Calculated properties

compound & symmetry & system & theory & result & measured \\
\hline
Mg2GeSiO6 & Cc & +2.4% biaxial strain in the (010) plane, other dimensions held & HSE06@PBE & calculated minimum direct band gap 5.205 eV & - \\
In2Ga3Sb5 & I-4m2 & +2.4% biaxial strain in the (001) plane & DFT (PBEsol) & lattice constant a 4.541 Å; c-axis length 30.56 Å; density 5.520 g/cm3; mean nearest-neighbour distance 2.725 Å; shortest Sb–neighbor distance in the first coordination shell 2.689 Å; longest Sb bond length in the first coordination shell 2.810 Å & - \\
GaB$_{2}$N$_{2}$As & P3m1 & P = 7.5 GPa & DFT (LDA) & density of states N(E) averaged over approximately E$_{F}$ ± 0.2 eV 0.045 states/eV per atom & - \\
InPbTe & R$\bar{3}$m & P = 3 GPa & rev-vdW-DF2 & lattice constant a 4.380 Å; c-axis length 37.71 Å; density 7.150 g/cm3; mean nearest-neighbour distance 2.853 Å; shortest Te–neighbor distance in the first coordination shell 2.865 Å; longest Te bond length in the first coordination shell 2.865 Å & - \\
AgAuCrO$_{3}$ & C2/c & - & PBE+U & magnetic moment 0.36 Bohr magnetons per atom & - \\
cubic LaTiO3 & Pm-3m & - & DFT (LDA) & formation energy per atom -3.56 eV atom⁻¹ & - \\
CdZn3Se4 & P-43m & +1.6% biaxial strain in the (001) plane & DFT (PBEsol) & V/N 24.0 Å³ per atom & - \\
Ga$_{2}$Al$_{2}$SnO$_{8}$ & C2/m & - & MACE-MPA-0 (machine-learned potential) & G$_{Hill}$ 71.77 GPa; polycrystalline Young's modulus (Hill) 186.2 GPa; Poisson's ratio (Hill) 0.297; aggregate compressional wave velocity V$_{P}$ 7.150 km/s; transverse sound velocity v$_{t}$ of the polycrystalline aggregate 3.842 km/s; Debye temperature (elastic) 564.8 K & - \\
K$_{2}$NiVF$_{8}$ & P2/c & - & PBE+U & V/N 15.1 Å³ per atom & - \\
AlSb & Pa-3 & - & DFT (LDA) & bulk modulus B 56 GPa & AlSb (zincblende, F-43m): bulk modulus 57 GPa (EDXD) \\
Al & Fm$\bar{3}$m & - & revPBE & density of states N(E) averaged over approximately E$_{F}$ ± 0.2 eV 0.410 states/eV per atom; average v$_{F}$ 14.27 10⁵ m/s & - \\
Na$_{3}$CaBiSe$_{4}$ & P$\bar{4}$3m & - & DFT (PBE) & V/N 32.6 Å³ per atom & - \\